Calculated properties

When a nanosheet of Zr4TeS3Se4 is calculated with RPBE (remark: doubtful: it includes the strain energy of another functional's geometry), the energy of mixing from ZrSSe and ZrTeSe as such sheets is 3.285 meV/atom.